DFT results

compound, space group, case, theory, result
RuAl3, "Cmcm, no. 63", -, r2SCAN, modulus of rigidity (G) 82.2 GPa; modulus of elasticity 206 GPa; Poisson's ratio 0.25; mass density 5.05 g cm⁻³; inverse volume compressibility 136 GPa; A^U 0.29
LaRhPtSb2, P4/nmm, 121Sb Mössbauer spectrum, r2SCAN, mean isomer shift δ with respect to InSb 0.92 mm/s
ScCo2P2, P4/nmm, -, r2SCAN, mean interband ε″ (800–2500 nm) 21
SrHgI2, "R-3m, no. 166", -, r2SCAN+rVV10, formation energy from the elements -1.3 eV atom⁻¹
La2TiPd3As4, "P-4m2, no. 115", -, r2SCAN, lanthanum site moment 0.05 μ_B; titanium site moment 0.89 μ_B
Ba2Sr3Zn2, Cmmm, -, r2SCAN, partial DOS of Ba 5d states at E_F per eV and Ba atom 1.09; partial DOS of Sr 4d states at E_F per eV and Sr atom 1.00; partial DOS of Zn 3d states at E_F per eV and Zn atom 0.007
KFeZrS3, "Cmcm, no. 63", -, r2SCAN, electric field gradient V_zz at Zr -2.17 ×10²¹ V/m²; EFG asymmetry parameter η at the Zr site 0.70; absolute value of the nuclear quadrupole coupling constant of zirconium 9.24 MHz; maximum zirconium nuclear quadrupole resonance (NQR) frequency 2.57 MHz
La5Mg4Al, "P4/mmm, no. 123", -, r2SCAN, modulus of rigidity (G) 21.4 GPa; modulus of elasticity 53.7 GPa; Poisson's ratio 0.25; mass density 4.42 g cm⁻³; inverse volume compressibility 36.0 GPa; A^U 2.7
Sr7Mn7O20, P2/m, -, r2SCAN+U shifted to the HSE06 gap, long-wavelength refractive index 2.67; high-frequency dielectric constant 7.14; real part of the complex refractive index at 589 nm 4.44; double refraction at long wavelengths 0.495; refractive-index anisotropy at 589 nm 3.649; threshold energy for direct absorption of 1 per micrometer 2.03 eV
In11Sn, "P6/mmm, no. 191", -, r2SCAN, formation energy from the elements 0.0 eV atom⁻¹
LaRh2Ga2, I4/mmm, -, r2SCAN, stiffness coefficient c11 171 GPa; stiffness coefficient c12 101 GPa; stiffness coefficient c13 75.2 GPa; stiffness coefficient c33 149 GPa; stiffness coefficient c44 45.1 GPa; stiffness coefficient c66 70.8 GPa
LaMg9Al2, "I4_1/amd, no. 141", -, r2SCAN, Re(ε) at 633 nm -20; imaginary part of the dielectric constant at a wavelength of 633 nm 27
MnFe3Te4, Cm, -, r2SCAN, average volume per atom 27 A^3/atom
Tl2Sn(PO4)2, "P-3, no. 147", -, r2SCAN, electric field gradient V_zz at Tl 2.25 ×10²¹ V/m²; EFG asymmetry parameter η at the Tl site 0.00; electric field gradient V_zz at Sn -0.64 ×10²¹ V/m²; EFG asymmetry parameter η at the Sn site 0.00; electric field gradient V_zz at P -2.50 ×10²¹ V/m²; EFG asymmetry parameter η at the P site 0.00
TiTa6W2, "C2/m, no. 12", -, r2SCAN, "lightness (L*) 75; CIELAB a* (+ red, − green) 3; CIELAB yellow-blue coordinate b* 1; C*_ab 3"
Sc5Te8, "C2/m, no. 12", -, r2SCAN+rVV10, average Bader volume of Sc 11.7 Å^3; average Bader volume of Te 41.7 Å^3